When KICl₄ [I4/mcm, tetragonal] is calculated with r²SCAN+rVV10, the density is 2.78 g/cm³, the decomposition energy (negative if stable) is -55 meV per atom and the E_coh is 2.32 eV per atom.
We ran r²SCAN+rVV10 on Ba(SeH)I [P2₁2₁2₁, orthorhombic] and found that its density is 4.95 g/cm³ and its E_coh is 3.59 eV per atom.
We ran r²SCAN+rVV10 on CsVOF₄ [P4, tetragonal] and found that its density is 3.71 g/cm³, its decomposition energy (negative if stable) is 24 meV per atom and its E_coh is 4.82 eV per atom.
We ran r²SCAN on NaPd₂H₂ [I4/mmm, tetragonal] and found that its density is 7.22 g/cm³, its decomposition energy (negative if stable) is 71 meV per atom, its E_coh is 2.95 eV per atom and its total DOS at the Fermi energy is 0.17 per eV per atom.
When Li₂(BH₄)Br [Pna2₁, orthorhombic] is calculated with r²SCAN, the density is 1.83 g/cm³, the decomposition energy (negative if stable) is 9 meV per atom and the E_coh is 3.21 eV per atom.
We ran r²SCAN on CaHo₃Ni₄B₁₆ [P4/nmm, tetragonal] and found that its density is 6.56 g/cm³, its decomposition energy (negative if stable) is -6 meV per atom and its total DOS at the Fermi energy is 0.18 per eV per atom.
When Li₂BiSb [P4/mmm, tetragonal] is calculated with r²SCAN, the density is 6.28 g/cm³, the decomposition energy (negative if stable) is 71 meV per atom, the E_coh is 2.42 eV per atom and the total DOS at the Fermi energy is 0.32 per eV per atom.
We ran r²SCAN+rVV10 on BaAl₂TeBr₆ [P1, triclinic] and found that its density is 3.78 g/cm³, its decomposition energy (negative if stable) is 32 meV per atom and its E_coh is 3.62 eV per atom.
We ran vdW-DF-cx on AgAuBr₂ [Pccm, orthorhombic] and found that its density is 7.35 g/cm³ and its decomposition energy (negative if stable) is 20 meV per atom.
We ran r²SCAN+rVV10 on LuCI [C2/m] and found that its density is 7.57 g/cm³, its decomposition energy (negative if stable) is 2 meV per atom, its E_coh is 5.56 eV per atom and its total DOS at the Fermi energy is 0.32 per eV per atom.
When Cs₃BiS₄ [R3c, rhombohedral] is calculated with r²SCAN, the density is 3.99 g/cm³, the decomposition energy (negative if stable) is 91 meV per atom and the E_coh is 2.96 eV per atom.
We ran r²SCAN on Dy2TiAl3 [R-3m] and found that its density is 6.05 g/cm³, its decomposition energy (negative if stable) is -22 meV per atom and its total DOS at the Fermi energy is 0.32 per eV per atom.
We ran r²SCAN on Th₂Be₂AlSi [P-6m2, hexagonal] and found that its density is 7.41 g/cm³, its E_coh is 5.07 eV per atom and its total DOS at the Fermi energy is 0.609 per eV per atom.
We ran r²SCAN+rVV10 on TaNbS4 [P-6m2] and found that its density is 5.71 g/cm³ and its total DOS at the Fermi energy is 0.65 per eV per atom.
When CaNiSn [Pnma, orthorhombic] is calculated with r²SCAN, the density is 5.79 g/cm³, the decomposition energy (negative if stable) is 4 meV per atom, the E_coh is 3.83 eV per atom and the total DOS at the Fermi energy is 0.54 per eV per atom.
Experimentally, BaClF (P4/nmm) has a density of 4.51 g/cm³ (tetragonal, 291 K). We ran r²SCAN on matlockite-type BaClF [P4/nmm, tetragonal] and found that its density is 4.53 g/cm³, its decomposition energy (negative if stable) is -54 meV per atom and its E_coh is 5.04 eV per atom.
When ScCr₂Ga [Fm-3m, cubic] is calculated with r²SCAN+rVV10, the density is 5.65 g/cm³, the decomposition energy (negative if stable) is 61 meV per atom and the E_coh is 3.97 eV per atom.
When BiCl2F [P21/m] is calculated with r²SCAN+rVV10, the density is 5.91 g/cm³, the decomposition energy (negative if stable) is 3 meV per atom and the E_coh is 3.21 eV per atom.
We ran r²SCAN on CsZrO₂F [P4/mmm, tetragonal] and found that its density is 5.78 g/cm³ and its E_coh is 5.76 eV per atom.
We ran r²SCAN on LiZnSi₂P [R3m, rhombohedral] and found that its density is 3.04 g/cm³, its decomposition energy (negative if stable) is 181 meV per atom and its E_coh is 3.37 eV per atom.
When RbB₂F₇ [P1, triclinic] is calculated with r²SCAN+rVV10, the density is 3.00 g/cm³, the decomposition energy (negative if stable) is 0 meV per atom and the E_coh is 5.14 eV per atom.
We ran r²SCAN on In₃AsSe₃ [Pmm2, orthorhombic] and found that its density is 5.18 g/cm³, its decomposition energy (negative if stable) is 13 meV per atom and its E_coh is 3.11 eV per atom.
When NaLiMg₂F₆ [R3, rhombohedral] is calculated with PBEsol, the density is 2.93 g/cm³.
When Y₂Se₃Br [C2/m, monoclinic] is calculated with rev-vdW-DF2, the density is 4.84 g/cm³ and the decomposition energy (negative if stable) is 33 meV per atom.
When Ba₂NbO₂F₄ [I4/mmm, tetragonal] is calculated with PBEsol, the density is 5.99 g/cm³ and the total DOS at the Fermi energy is 0.22 per eV per atom.
We ran r²SCAN+D4 on Hg₂SbF₇ [Cmcm, orthorhombic] and found that its density is 6.12 g/cm³ and its decomposition energy (negative if stable) is -14 meV per atom.
When InNbO2Cl2 [Amm2] is calculated with vdW-DF-cx, the density is 4.05 g/cm³ and the decomposition energy (negative if stable) is 86 meV per atom.
We ran r²SCAN on LiCdPSe₄ [I-4, tetragonal] and found that its density is 4.06 g/cm³, its decomposition energy (negative if stable) is 32 meV per atom and its E_coh is 2.90 eV per atom.
We ran r²SCAN on Cu₃Tl₂Ga₈Pb₂ [I4/mmm, tetragonal] (NM calculation) and found that its density is 8.44 g/cm³, its E_coh is 2.97 eV per atom and its total DOS at the Fermi energy is 0.413 per eV per atom.
When AgVS₂ [P-6m2, hexagonal] is calculated with r²SCAN, the density is 5.30 g/cm³ and the E_coh is 4.18 eV per atom.
When NbPdAu [Imm2, orthorhombic] is calculated with PBEsol, the density is 13.72 g/cm³ and the total DOS at the Fermi energy is 0.50 per eV per atom.
We ran r²SCAN on YBiWO₆ [C2, monoclinic] and found that its density is 7.91 g/cm³, its decomposition energy (negative if stable) is 34 meV per atom and its E_coh is 6.04 eV per atom.